Calculated properties

According to r²SCAN+rVV10, a free-standing (100) film of 6 cation layers cut from brookite (Pbca) TiO2 (indexed on a 9.2 × 5.4 × 5.1 Å cell, in-plane lattice relaxed, with areas as cut, bare) (remark: not checked against measurements; the k-mesh can miss a band edge) has an IP (average of both sides) of 8.13 eV, an electron affinity referenced to the mean vacuum level of the two surfaces of 5.39 eV and a calculated E_gap (counting any surface states) of 2.74 eV.
According to HSE06 on r²SCAN+rVV10 geometries, a free-standing HfO2 slab (parent phase: monoclinic P21/c, orientation: (110), cation layers: 8) (+3% equibiaxial strain, adsorbate-free) (remark: not checked against measurements; the k-mesh can miss a band edge) has an IP (average of both sides) of 6.87 eV, an electron affinity referenced to the mean vacuum level of the two surfaces of 1.68 eV and a calculated E_gap (counting any surface states) of 5.19 eV.
According to one-shot HSE06 on r²SCAN+rVV10 orbitals and geometries, a free-standing (110) film of 8 cation layers cut from polar orthorhombic (Pca21) ZrO2 (polar axis c, with 3 × (O added as a peroxide) on each face per 37 Å² cell) (remark: this method missed its lab check; the k-mesh can miss a band edge) has a depth of the bulk valence band maximum below the average of the two surface vacuum levels of 8.83 eV.
According to HSE06 on r²SCAN+rVV10 geometries, a free-standing (101) film of 8 cation layers cut from polar orthorhombic (Pca21) Hf0.5Zr0.5O2 (polar axis c, Hf and Zr in alternate planes, with 1 × (O replaced by N on the positive face and O replaced by F on the negative face) per 37 Å² cell) (remark: this method missed its lab check; the k-mesh can miss a band edge) has a depth of the bulk valence band maximum below the vacuum level of the positive polar face of 7.53 eV and an E_vac − E_VBM(bulk) at the negative polar surface of 8.13 eV.
At the one-shot HSE06 on r²SCAN+rVV10 orbitals and geometries level, a free-standing (01-11) film of 2 cation layers cut from hexagonal (P-3m1) La2O3 (indexing cell: 3.9 × 3.9 × 6.1 Å, adsorbates: none) (remark: not checked against measurements; the k-mesh can miss a band edge) shows an IP (average of both sides) of 5.70 eV, an electron affinity referenced to the mean vacuum level of the two surfaces of 1.21 eV and a calculated E_gap (counting any surface states) of 4.50 eV.